Simulation summary

Within revTPSS, Co₃NiMn₄ intermetallic (space group Im3̄m) is found to have a DOS within ~0.4 eV of EF of 0.702 states/eV per atom, a spin polarization near the Fermi level of 67.76 % and a largest single-site spin moment (m_max) of 3.144 μB. Al substituting for Sc (site 1 of 2) in YSc2N3 (space group Pmmn) (1 in 8) was studied in DFT (LDA) (remark: doubtful: it includes the strain energy of another functional's geometry), where its energy of substitution equals 2.51 eV. The (010) surface of Zr2Ti3Si4 (space group P21/c) (13.5 Å film) was studied in r2SCAN+SOC, where its DOS within ~0.2 eV of EF equals 0.684 states/eV per atom. Within DFT (LDA), a (100) slab of copper indium telluride (space group Pmn2₁) (8.8 Å film) is found to have an E_vac − E_CBM of 4.28 eV.